Calculations on PdTe2 (P-3m1) with rSCAN yield a near-Fermi-level density of states (DOS, window half-width ≈ 0.2 eV) of 0.461 states/eV per atom and a mean Fermi velocity ⟨vF⟩ of 6.499 10⁵ m/s.
With DFT-LDA, we obtain for GeNb₂SiV₂ (P4mm, #99) a near-Fermi-level density of states (DOS, window half-width ≈ 0.2 eV) of 0.506 states/eV per atom.
With DFT-LDA, we obtain for CaGaN (P4/nmm) a near-Fermi-level density of states (DOS, window half-width ≈ 0.2 eV) of 0.147 states/eV per atom.
Calculations on Al4N3As (Pmm2) (on the lattice of Ga4N3As) with r²SCAN yield a near-Fermi-level density of states (DOS, window half-width ≈ 0.2 eV) of 0.086 states/eV per atom.
With DFT-LDA, we obtain for CaCu₂ (Imma, #74) a near-Fermi-level density of states (DOS, window half-width ≈ 0.2 eV) of 0.377 states/eV per atom.
Calculations on CdPd₂V (P4/mmm, #123) (same cell size and shape as MgVPd₂) with WC yield a near-Fermi-level density of states (DOS, window half-width ≈ 0.2 eV) of 0.771 states/eV per atom and a mean Fermi velocity ⟨vF⟩ of 3.787 10⁵ m/s.
With r²SCAN+rVV10, we obtain for CoSiTi (P4/nmm, #129) (external pressure of 10 GPa) a near-Fermi-level density of states (DOS, window half-width ≈ 0.2 eV) of 0.709 states/eV per atom.
With GGA-PBEsol, we obtain for BaCuP (P6₃/mmc, #194) a near-Fermi-level density of states (DOS, window half-width ≈ 0.2 eV) of 0.191 states/eV per atom, an unscreened plasma energy in the basal plane of 2.308 eV, a Drude plasma frequency for light polarized along c of 1.413 eV, a ρ0λ averaged over transport directions of 56.40 10⁻¹⁶ Ω m², a basal-plane ρλ of 46.62 10⁻¹⁶ Ω m² and a bulk resistivity × MFP, c direction of 97.11 10⁻¹⁶ Ω m².
Calculations on AlTaGe (P4/nmm) (on the lattice of MgTaGe) with optB88-vdW yield a near-Fermi-level density of states (DOS, window half-width ≈ 0.2 eV) of 0.507 states/eV per atom.
Calculations on Ni3Sn-type InTi₃ with AM05 yield a near-Fermi-level density of states (DOS, window half-width ≈ 0.2 eV) of 0.994 states/eV per atom.
With vdW-DF3-opt2, we obtain for CuIrMg₄ (I422, #97) (external pressure of 7.5 GPa) a near-Fermi-level density of states (DOS, window half-width ≈ 0.2 eV) of 0.219 states/eV per atom.
Calculations on Ag4NiZn3 (P4/mmm) with GGA-PBEsol yield a near-Fermi-level density of states (DOS, window half-width ≈ 0.2 eV) of 0.402 states/eV per atom.